Simulation summary

## CuMgVO4 (space group Cmcm), oxygen-site nitrogen, 8f site at (0, 0.24, 0.53)
DD-RSH-CAM results
remark: further charges may be stable
transition level above valence band (0/-1): 2.70 eV
transition level below conduction band (0/-1): 1.38 eV

## monoclinic ZrO2, fluorine at an interstitial site complexed with oxygen-site nitrogen
PBE0 results
remark: N_O–F_i(+3) can rearrange into a lower defect; the host may rearrange around N_O–F_i(+3); N_O–F_i can rearrange into a lower defect; F_i can rearrange into a lower defect
binding energy (positive if they attract) (N_O(+4) + F_i(-1) → N_O–F_i(+3)): 2.26 eV